DFT results

Task: estimate the DFT-HSE06 result for Zr replacing Pd in CdI2-type palladium ditelluride (1 in 9) (remark: doubtful: it includes the strain energy of another functional's geometry).
Answer: energy of substitution -0.5 eV

Task: estimate the DFT-PBEsol result for Ga substituting for Al in Sc3Pt2Al in C2/m (1 in 6).
Answer: energy of substitution -0.3 eV

Task: estimate the r2SCAN+SOC result for Se substituting for S in Rh3Bi2S2 in I213 (1 in 8) (remark: doubtful: it includes the strain energy of another functional's geometry).
Answer: energy of substitution 0.2 eV

Task: estimate the DFT-HSE06 result for Cl substituting for O in SrScPO in Pmc21 (1 in 8).
Answer: energy of substitution 3.8 eV

Q: What does BEEF-vdW give for Ga replacing Zn in CaZnIn in #157 (1 in 9) (remark: doubtful: it includes the strain energy of another functional's geometry)?
A: The energy of substitution is -0.2 eV.

Task: estimate the DFT-PBEsol result for Cu substituting for Co in CoHfF6 in Fm-3m (1 in 4) (remark: doubtful).
Answer: energy of substitution 0.4 eV

Task: estimate the MACE-MPA-0 (machine-learned potential) result for Cu replacing Co in ErCoIn5 in #123 (1 in 4).
Answer: energy of substitution 0.1 eV

Q: What does r2SCAN+SOC give for Os replacing Ru in Ru2B3 in #194 (1 in 16) (remark: doubtful: it includes the strain energy of another functional's geometry)?
A: The energy of substitution is 0.2 eV.

Q: What does TM give for Sb replacing Si in ordered Si0.5Ge0.5 in #91 (1 in 32) (remark: doubtful: it includes the strain energy of another functional's geometry)?
A: The energy of substitution is 0.8 eV.

Q: What does DFT-PBEsol give for P replacing C in Ta4GaAlC2 in #187 (1 in 8) (remark: doubtful)?
A: The energy of substitution is 2.3 eV.

Q: What does DFT-HSE06 give for Sr substituting for Y in ThSi2-type YSi2 in I41/amd (1 in 10) (remark: doubtful: it includes the strain energy of another functional's geometry)?
A: The energy of substitution is 1.0 eV.

Q: What does PET-MAD-S 1.6 (machine-learned potential) give for Ge replacing Sn in Rh2In2Sn in #127 (1 in 6)?
A: The energy of substitution is -0.1 eV.

Q: What does PBEsol+D3(BJ) give for Na replacing Hg in AgCuHgGeTe4 in #82 (1 in 5) (remark: doubtful: it includes the strain energy of another functional's geometry)?
A: The energy of substitution is -0.7 eV.

Task: estimate the r2SCAN+rVV10 result for Pd replacing Pt (4-fold site) in Sr2MnPt3Si4 in #21 (1 in 9).
Answer: energy of substitution 0.6 eV

Task: estimate the DFT-r2SCAN result for Au replacing Si in β-molybdenum disilicide (1 in 18) (remark: doubtful).
Answer: energy of substitution 2.0 eV

Task: estimate the PET-OMat-S (machine-learned potential) result for Pt substituting for Cu (next to 10 Co and 2 Cu) in Co3Cu2 in Cm (1 in 12).
Answer: energy of substitution -0.6 eV